Simulation summary

With r²SCAN, we obtain for As substituting for Si at the Σ5 (001) twist grain boundary in diamond-cubic Si (charge 0, one solute atom per 1.48 nm²) (remark: not checked against measurements; a carrier is delocalized, so it depends on the cell's size) a segregation energy from a substitutional site in bulk Si (negative if bound) (most stable site) of -0.28 eV.